{"compound": "tetragonal Al11Hf5", "space_group": "P4mm, tetragonal", "system": "neutral V_Al defect (site 4 of 7), cell size N_atoms = 32", "method": "r2SCAN+D3(BJ)", "average DOS within approximately ±0.4 eV of the Fermi level [states/eV per atom]": 0.363}
{"compound": "Ca2LaAl9", "space_group": "C2/m", "method": "GAM", "average DOS within approximately ±0.4 eV of the Fermi level [states/eV per atom]": 0.466}
{"compound": "tetragonal In3ZnSc12", "space_group": "P4/mmm, tetragonal", "method": "PBEsol", "average DOS within approximately ±0.4 eV of the Fermi level [states/eV per atom]": 1.407}
{"compound": "rhombohedral Co6V7", "space_group": "R-3m, rhombohedral", "method": "LDA", "average DOS within approximately ±0.4 eV of the Fermi level [states/eV per atom]": 1.216}
{"compound": "cubic PdPtZrMg", "space_group": "F-43m, cubic", "system": "Zn_Mg defect, on 1 of 8 sublattice sites", "method": "HSEsol", "average DOS within approximately ±0.4 eV of the Fermi level [states/eV per atom]": 0.478}
{"compound": "cubic Au7Ni", "space_group": "Fm-3m, cubic", "system": "Pt_Au defect (next to 10 Au and 2 Ni), on 1 of 28 sublattice sites", "method": "r2SCAN+SOC", "remark": "doubtful", "average DOS within approximately ±0.4 eV of the Fermi level [states/eV per atom]": 0.502}
{"compound": "Sr2LaRh4Sb3", "space_group": "C222", "system": "Ru substituting for Rh (site 1 of 3), 1 in 12", "method": "HISS", "average DOS within approximately ±0.4 eV of the Fermi level [states/eV per atom]": 0.388}
{"compound": "6R-tantalum(IV) sulfide", "space_group": "R3m, rhombohedral", "system": "N_S defect (site 1 of 4), on 1 of 16 sublattice sites", "method": "HSE06+D3(BJ)", "remark": "doubtful: the cells may differ in a second way, such as a distortion that only some of them made, so their differences needn't come from the stated change", "average DOS within approximately ±0.4 eV of the Fermi level [states/eV per atom]": 0.332}
{"compound": "trigonal Ga6Ti10N", "space_group": "P-31m, trigonal", "method": "HSE06", "average DOS within approximately ±0.4 eV of the Fermi level [states/eV per atom]": 0.626}
{"compound": "LaNi2Al5", "space_group": "Immm", "system": "Mn substituting for Ni, 1 in 8", "method": "r²SCAN", "average DOS within approximately ±0.4 eV of the Fermi level [states/eV per atom]": 0.351, "spin polarization near EF [%]": -7.50, "net magnetic moment of the simulation cell (spin only) [Bohr magnetons]": 2.581, "maximum spin magnetic moment on a single atom [Bohr magnetons]": 2.904}
{"compound": "orthorhombic MoW5Ta2", "space_group": "Pbam, orthorhombic", "system": "neutral V_W defect (site 1 of 3), cell size N_atoms = 32", "method": "TM", "average DOS within approximately ±0.4 eV of the Fermi level [states/eV per atom]": 0.545}
{"compound": "Th3P4-type Np3As4", "space_group": "I-43d", "method": "r2SCAN+SOC", "average DOS within approximately ±0.4 eV of the Fermi level [states/eV per atom]": 0.784, "maximum spin magnetic moment on a single atom [Bohr magnetons]": 3.049, "largest magnitude of the atomic orbital moment μL [Bohr magnetons]": 1.615, "experimental value": "ordered moment 1.7 μB (for Np, 0 K, Mössbauer spectroscopy)"}
{"compound": "tetragonal Ru2TaTi3", "space_group": "P4/mmm, tetragonal", "system": "neutral Ru_Ti defect (8-fold site), cell size N_atoms = 24", "method": "HSE06", "average DOS within approximately ±0.4 eV of the Fermi level [states/eV per atom]": 0.558}
{"compound": "hexagonal Cr6ScGe6", "space_group": "P6/mmm, hexagonal", "method": "HISS", "average DOS within approximately ±0.4 eV of the Fermi level [states/eV per atom]": 0.354}
{"compound": "rhombohedral Hf2CSn", "space_group": "R3m, rhombohedral", "method": "r²SCAN", "average DOS within approximately ±0.4 eV of the Fermi level [states/eV per atom]": 0.311}
{"compound": "V3PdN", "space_group": "R-3m", "method": "WC", "average DOS within approximately ±0.4 eV of the Fermi level [states/eV per atom]": 1.008}